First-principles data

r2SCAN + SOC gives hexagonal AuGeSc (P63mc, no. 186) (r2SCAN-relaxed structure) (remark: its Fermi surface is small, so slight doping could change this greatly) a ρλ along the a axis at constant λ of 153 ×10⁻¹⁶ Ω m², a ρ₀λ product along c (constant mean free path approximation) of 165 ×10⁻¹⁶ Ω m² and a ρ·λ (constant-MFP model, with ρ taken as 3/Tr σ) of 157 ×10⁻¹⁶ Ω m².

r2SCAN + SOC predicts that CoTe2 (P-3m1) (r2SCAN structure) (remark: without dispersion, so weakly bound layers or chains may lie too far apart) has a ρλ along the a axis at constant λ of 13.3 ×10⁻¹⁶ Ω m², a ρ₀λ product along c (constant mean free path approximation) of 34.5 ×10⁻¹⁶ Ω m² and a ρ·λ (constant-MFP model, with ρ taken as 3/Tr σ) of 16.7 ×10⁻¹⁶ Ω m².

r²SCAN gives BaAu2In2 (Pnma) (r2SCAN structure, axes b < a < c) a ρλ along the a axis at constant λ of 24.0 ×10⁻¹⁶ Ω m², a resistivity–mean free path product for transport along b, constant-λ approximation of 13.6 ×10⁻¹⁶ Ω m², a ρ₀λ product along c (constant mean free path approximation) of 28.9 ×10⁻¹⁶ Ω m² and a ρ·λ (constant-MFP model, with ρ taken as 3/Tr σ) of 20.0 ×10⁻¹⁶ Ω m².

r²SCAN gives hexagonal CuGaZr (P63/mmc, no. 194) (r2SCAN-relaxed structure) (remark: the lattice has imaginary phonons at 295 K in one or more functionals) a ρλ along the a axis at constant λ of 12.0 ×10⁻¹⁶ Ω m², a ρ₀λ product along c (constant mean free path approximation) of 8.89 ×10⁻¹⁶ Ω m² and a ρ·λ (constant-MFP model, with ρ taken as 3/Tr σ) of 10.7 ×10⁻¹⁶ Ω m².

r²SCAN predicts that tetragonal As2CuY (P4/nmm, no. 129) (r2SCAN-relaxed structure) has a ρλ along the a axis at constant λ of 14.0 ×10⁻¹⁶ Ω m², a ρ₀λ product along c (constant mean free path approximation) of 314 ×10⁻¹⁶ Ω m² and a ρ·λ (constant-MFP model, with ρ taken as 3/Tr σ) of 20.5 ×10⁻¹⁶ Ω m².

PBEsol gives hexagonal AgLuSn (P63mc, no. 186) (r2SCAN-relaxed structure) a ρλ along the a axis at constant λ of 42.9 ×10⁻¹⁶ Ω m², a ρ₀λ product along c (constant mean free path approximation) of 97.9 ×10⁻¹⁶ Ω m² and a ρ·λ (constant-MFP model, with ρ taken as 3/Tr σ) of 52.8 ×10⁻¹⁶ Ω m².

r2SCAN + SOC gives orthorhombic C2CoLu (Amm2, no. 38) (r2SCAN-relaxed structure, a < b < c) a ρλ along the a axis at constant λ of 13.9 ×10⁻¹⁶ Ω m², a resistivity–mean free path product for transport along b, constant-λ approximation of 32.8 ×10⁻¹⁶ Ω m², a ρ₀λ product along c (constant mean free path approximation) of 27.3 ×10⁻¹⁶ Ω m² and a ρ·λ (constant-MFP model, with ρ taken as 3/Tr σ) of 21.6 ×10⁻¹⁶ Ω m².

PBEsol predicts that YNiAl3 (Pnma) (r2SCAN structure, axes b < a < c) has a ρλ along the a axis at constant λ of 31.0 ×10⁻¹⁶ Ω m², a resistivity–mean free path product for transport along b, constant-λ approximation of 9.75 ×10⁻¹⁶ Ω m², a ρ₀λ product along c (constant mean free path approximation) of 41.5 ×10⁻¹⁶ Ω m² and a ρ·λ (constant-MFP model, with ρ taken as 3/Tr σ) of 18.9 ×10⁻¹⁶ Ω m².